Simulation summary

- aluminum tungsten oxide AlWO$_4$ [C2/m], (20$\bar{1}$) slab: r2SCAN meta-GGA (remark: on (20−1), C next to Al, H to O) ΔE‡_diss(CH$_4$*, r²SCAN) 1.12 eV, energy barrier for dissociating gaseous CH$_4$ on the surface (r²SCAN) 0.947 eV, CH$_4$ dissociation TS energy (r2SCAN) 0.95 eV
- Ni2InO4 [Fd-3m]: r2SCAN meta-GGA magnetic moment per atom 0.4 μ_B/atom
- Zr2Se [P63/mmc], (0001) surface, slab: large: BEEF-vdW, on RPBE's structures energy of adsorption E$_{ad}$ of hydrogen at the BEEF-vdW level -0.89 eV
- strontium hafnium oxide Sr$_2$HfO$_4$ [P4$_2$/ncm]: DD-r2SCANH with spin-orbit coupling calculated energy gap 6.7 eV
- La-Mg-Pd compound LaMgPd [P$\bar{6}$2m]: GGA-PBEsol bulk modulus K 67 GPa
- ruthenium molybdenum nitride RuMo$_{17}$N$_{36}$ [Cm]: r2SCAN meta-GGA calculated density 7.27 g/cm³, E$_{compound}$ − E$_{competing}$ phases 88 meV atom⁻¹, cohesive energy 5.41 eV/atom
- monoclinic ZrO$_2$: a fit to the RPA's screening (on r2SCAN's bands) inverse range of the dielectric screening 1.47 Å⁻¹
- Ca4N2HBr [R-3m]: r2SCAN meta-GGA bulk modulus K 58 GPa
- Na15Ba12PtAs16 [Cm]: r2SCAN+rVV10 G-modulus 24 GPa, Young modulus 59 GPa
- zirconium niobium carbide ZrNb$_2$C$_2$ [R$\bar{3}$m]: the RPA on formation and cohesion (on r2SCAN's orbitals) RPA cohesive energy 7.57 eV/atom
- MgMnTi2O6 [R3]: r2SCAN+U (remark: the crystal is unstable) reaction energy for O$_2$ evolution 8.37 eV per molecule
- (02$\bar{2}$1) Sr$_3$Mg$_8$V(PO$_4$)$_8$ surface [P$\bar{3}$]: r2SCAN meta-GGA surface energy γ 0.6 J/m^2
- Ta$_3$O$_6$N [Cm], substitutional Hf impurity at the Ta site: the study of a defect in DD-RSH-CAM (with r2SCAN's lattice and size correction) DD-RSH-CAM donor ionization energy 2.62 eV, DD-RSH-CAM acceptor transition level of the defect relative to the valence band maximum 1.58 eV, depth of the deepest CTL from the closest band edge (DD-RSH-CAM functional) 1.58 eV
- Ca4Au3Ga [Pmm2]: r2SCAN meta-GGA average volume per atom 25 Å³ per atom
- lanthanum gallium oxide La$_3$Ga$_5$O$_{12}$ [Ia$\bar{3}$d]: DD-RSH-CAM with spin-orbit coupling calculated energy gap 6.2 eV
- M'-type LuTaO$_4$: r2SCANh calculated direct band gap 5.91 eV, calculated density 9.81 g/cm³, E$_{compound}$ − E$_{competing}$ phases -65 meV atom⁻¹; vs measured: LuTaO4 (phase not stated): density 9.75 g/cm³